| compound | space group | system | method | remark | result |
|---|---|---|---|---|---|
| ScTiPd₂ | P4/mmm | - | hybrid DFT (HSE06) | - | near-Fermi-level density of states (DOS, window half-width ≈ 0.2 eV) 0.705 states/eV per atom; ⟨vF⟩ 4.393 10⁵ m/s |
| LiNi₂Si(110) surface | Fm3̄m | film thickness 5.8 Å | HISS | - | near-Fermi-level density of states (DOS, window half-width ≈ 0.2 eV) 0.321 states/eV per atom |
| HfRuSb | F-43m | (110) surface, 13.2 Å film | HISS | - | near-Fermi-level density of states (DOS, window half-width ≈ 0.2 eV) 0.625 states/eV per atom |
| ordered Hf₀.₅Zr₀.₅Zn₂(100) surface | Immm | film thickness 8.5 Å | hybrid DFT (HSE06) | - | near-Fermi-level density of states (DOS, window half-width ≈ 0.2 eV) 0.771 states/eV per atom |
| Ca₅PdAg₄(101) surface | P4/mmm | film thickness 14.1 Å | DFT (r2SCAN) | - | near-Fermi-level density of states (DOS, window half-width ≈ 0.2 eV) 0.533 states/eV per atom |
| TiNb₃(110) surface | Fm3̄m | film thickness 18.4 Å | OFR2 | doubtful | near-Fermi-level density of states (DOS, window half-width ≈ 0.2 eV) 1.728 states/eV per atom |
| W₃RuIr₂ | P4/mmm | - | DFT-LDA | - | near-Fermi-level density of states (DOS, window half-width ≈ 0.2 eV) 0.661 states/eV per atom |
| Pd₃Se(110) surface | I4̄ | film thickness 14.3 Å | DFT-LDA | - | near-Fermi-level density of states (DOS, window half-width ≈ 0.2 eV) 0.524 states/eV per atom |